{"compound": "tetragonal Li2MgGeTe4", "space_group": "I-4, no. 82", "system": "biaxially strained by -1% in the (001) plane", "method": "r2SCAN", "energy relative to the unstrained cell [meV/atom]": 0.495, "mean in-plane stress, positive in tension [GPa]": -0.257}